Calculated properties

Formula; Symmetry; Method; Remark; ΔH_mix relative to GaF3 (R-3c) and ScF3 (R-3c) [meV/atom]
ScGaF6; R-3; SCAN; doubtful: it includes the strain energy of another functional's geometry; -5.264